{"formula": "one adsorbed Mo atom on an Rh(111) substrate", "xc": "r2SCAN+rVV10", "remark": "this method missed its lab check on metal adatoms; the slab's magnetism may be an artefact", "adatom binding energy relative to the free atom (negative = bound) [eV]": -4.524}
{"formula": "Ir adatom on Ir(110)", "xc": "GGA-PBEsol", "remark": "the same calculation in r2SCAN+rVV10 missed its lab check on metal adatoms", "adatom binding energy relative to the free atom (negative = bound) [eV]": -7.646}
{"formula": "a single Mg adatom on Ru(0001)", "xc": "r2SCAN+rVV10", "remark": "this method missed its lab check on metal adatoms", "adatom binding energy relative to the free atom (negative = bound) [eV]": -2.703}
{"formula": "single adsorbed W atom on W(110) surface-alloyed with Ru to 25% of the top layer", "xc": "GGA-PBEsol", "remark": "the same calculation in r2SCAN+rVV10 missed its lab check on metal adatoms; the added element's arrangement is assumed", "adatom binding energy relative to the free atom (negative = bound) [eV]": -7.672}
{"formula": "a single Mo adatom on Cu(111) with Ge in a quarter of its top layer", "xc": "r2SCAN+rVV10", "remark": "this method missed its lab check on metal adatoms; the added element's arrangement is assumed", "adatom binding energy relative to the free atom (negative = bound) [eV]": -2.265}
{"formula": "a single Cu adatom on monolayer h-BN", "xc": "HSE06+D3(BJ)//r2SCAN+rVV10", "remark": "the same calculation in r2SCAN+rVV10 missed its lab check on metal adatoms", "adatom binding energy relative to the free atom (negative = bound) [eV]": -0.244}
{"formula": "single V adatom on a MoS₂ monolayer", "xc": "GGA-PBEsol", "remark": "the same calculation in r2SCAN+rVV10 missed its lab check on metal adatoms", "adatom binding energy relative to the free atom (negative = bound) [eV]": -2.917}
{"formula": "a single F adatom on monolayer WSe2", "xc": "HSE06+D3(BJ)//r2SCAN+rVV10", "remark": "not checked against measurements", "adatom binding energy relative to the free atom (negative = bound) [eV]": -1.264}
{"formula": "one adsorbed B atom on an Co(0001) substrate", "xc": "RPBE", "remark": "not checked against measurements", "adatom binding energy relative to the free atom (negative = bound) [eV]": -5.059}
{"formula": "a single Si adatom on monolayer 1T-HfS2", "xc": "HSE06+D3(BJ)//r2SCAN+rVV10", "remark": "not checked against measurements; the program warned about an electronic state; may depend on the cell and k-mesh", "adatom binding energy relative to the free atom (negative = bound) [eV]": -2.280}
{"formula": "one adsorbed Ta atom on an Ni(111) substrate", "xc": "r2SCAN+rVV10", "remark": "this method missed its lab check on metal adatoms", "adatom binding energy relative to the free atom (negative = bound) [eV]": -6.509}
{"formula": "lone Cu adatom on the Ta-alloyed Mo(110) surface, with Ta in 25% of top-layer sites", "xc": "RPBE", "remark": "the same calculation in r2SCAN+rVV10 missed its lab check on metal adatoms; the added element's arrangement is assumed", "adatom binding energy relative to the free atom (negative = bound) [eV]": -3.030}